Compound, Space group, System, lab value, Functional, Remark, Result
ordered Cd0.25Hg0.5Zn0.25S, "Amm2, orthorhombic", -, -, DFT (PBEsol), doubtful: the gap is so narrow that the bands may be inverted, hole eff. mass (directional harmonic avg.) 0.109 mₑ
NaTl-type LiZn, "Fd-3m, cubic", -, -, PBEsol+D3(BJ), -, formation energy per atom -0.2 eV/atom
ordered Sn0.5Si2.5C, "Cm, monoclinic", -1.5% (001) biaxial strain, -, DFT (r2SCAN), -, volume 16 Å³/atom
Hf4PtS2Se8, "P3m1, trigonal", -, -, r2SCAN+D3(BJ), -, formation energy per atom -1.4 eV/atom
VPt3Se8, P-3m1, -, -, DFT (LDA), -, density of states N(E) averaged over approximately E_F ± 0.4 eV 0.411 states/eV per atom; spin polarization ratio near the Fermi energy 36.24 %; highest spin magnetic moment among all atomic sites 1.416 Bohr magnetons
ordered AlTe0.5Se0.5, "R3m, rhombohedral", -, -, rSCAN, -, electron effective mass m* 0.39 mₑ
Ti3Co2Al2, "C2/m, monoclinic", +0.75% (001) biaxial strain, -, DFT (PBEsol), -, density of states N(E) averaged over approximately E_F ± 0.2 eV 0.897 states/eV per atom; strain-induced change in total energy 1.040 meV/atom; average in-plane stress (σ_xx + σ_yy)/2 (tensile > 0) 1.526 GPa
WMo2S6, P3m1, -, -, r2SCAN+rVV10, -, calculated electronic band gap 1.0 eV
MnNiAgGe, "F-43m, cubic", -, -, PET-OMat-S (machine-learned potential), -, lowest optical phonon frequency at Γ (imaginary shown as negative) 103.3 cm^-1
W2TaN3, "Immm, orthorhombic", -, -, DFT (PBE), -, density of states N(E) averaged over approximately E_F ± 0.4 eV 0.463 states/eV per atom
BaTeSe, "Fmmm, orthorhombic", -0.5% (010) biaxial strain, -, DFT (PBEsol), -, volume 34 Å³/atom
VWS3Se, P3m1, -, -, r2SCAN+rVV10, -, calculated electronic band gap 0.0 eV
ordered HgS0.5Te0.5, "Cm, monoclinic", -, -, Stillinger-Weber (force field), -, volume 29 Å³/atom
GaAl2, "P-3m1, trigonal", -, -, PET-OMAD-S (machine-learned potential), -, volume 16 Å³/atom
Sr2AsF, "P4/mmm, tetragonal", -2% (001) biaxial strain, -, DFT (LDA), -, volume 24 Å³/atom
Pb2SnSe2Te, "P3m1, trigonal", under an applied pressure of 1.5 GPa, -, DFT (PBE), -, lattice constant a 4.396 Å; c lattice constant 10.77 Å; D_calc 7.546 g/cm³; mean distance to the closest neighbouring atom 3.072 Å; average distance from the Pb site to its 6 nearest neighbors 3.121 Å
RuFe3Si4, R3, +1% biaxial strain in the (0001) plane, -, GW (G₀W₀@PBE), "doubtful: the step to a band edge, which was taken from another method's bands, may not hold here", calculated lowest direct bandgap 0.206 eV
ZrAg, R-3m, -, -, DFT (LDA), -, formation energy per atom 0.0 eV/atom
BaS, "P63/mmc, hexagonal", under uniaxial strain of +2.4% in the [1-100] direction, "unstrained BaS (NaCl type, Fm-3m): smallest direct gap = 3.94 eV (single crystal, 2 K, direct gap at X point)", GW (G₀W₀@PBEsol), -, calculated lowest direct bandgap 3.700 eV
LiNbO3-type ZnTiO3, -, under uniaxial strain of +1% in the [1-100] direction, -, rigid-ion Morse (force field), -, volume 10 Å³/atom
Pt3SSe5, R3, "+3% biaxial strain in the (0001) plane, other dimensions held", -, DFT (PBE), -, calculated electronic band gap 0.0 eV
ordered TiVSi1.5Ge0.5, "Pm, monoclinic", under uniaxial strain of +2.4% in the [100] direction, -, optB88-vdW, -, density of states N(E) averaged over approximately E_F ± 0.2 eV 0.707 states/eV per atom
Pb2AlNbO6, "P4/mmm, tetragonal", +1.2% (110) biaxial strain, -, DFT (PBEsol), -, calculated lowest direct bandgap 0.910 eV
cinnabar HgTe, "P3121, trigonal", fixed CdTe cell, "unstrained HgTe (zincblende, F-43m): band gap = 0.0 eV (298 K, zero-gap, direct)", HSE06@PBE, -, calculated lowest direct bandgap 0.927 eV
Ba2CuMnF9, "P21, monoclinic", -, -, PBE+U, -, highest spin magnetic moment among all atomic sites 3.850 Bohr magnetons
YScGa2N4, Cm, at 6 GPa, -, DFT (PBE), -, maximum first-shell bond length around nitrogen 2.318 Å; volume change -3.849 %
HfNF, "P-1, triclinic", +1% (001) biaxial strain, -, DFT (PBE), -, volume 14 Å³/atom
ScAlO3, C2/m, -, -, DFT (PBEsol), -, ε_s 12
GeSSe, -, sheet, -, DFT (PBE), -, IP 5.8 eV
Li2O3, "C2/m, monoclinic", -, -, DFT (PBE), -, average first-shell bond length around the O site 1.861 Å
CuCo2P2I2, "F-43m, cubic", -, -, DFT (PBE), -, volume 21 Å³/atom
AgP2BiSe6, -, "two-dimensional structure, biaxial strain ε_∥ = +1.5%", -, DFT (PBE), -, IP 5.7 eV